Simulation summary

Q: What does r2SCAN give for beta-lutetium pyrosilicate?
A: The mean distance from Si to its 4 nearest neighbours is 1.630 Å.

Q: What does r2SCAN give for Ba2Zn4SiGe3O14 [Pm]?
A: The mean distance from Si to its 4 nearest neighbours is 1.637 Å and the mean distance from Ge to its 4 nearest neighbours is 1.761 Å.

Q: What does r2SCAN give for ordered Cu$_2$NiSi$_{0.5}$Ge$_{0.5}$O$_5$ [No. 8]?
A: The mean distance from Si to its 4 nearest neighbours is 1.643 Å and the mean distance from Ge to its 4 nearest neighbours is 1.759 Å.

Task: estimate the r2SCAN result for Ge4 Si3 [No. 12].
Answer: mean distance from Si to its 4 nearest neighbours 2.397 Å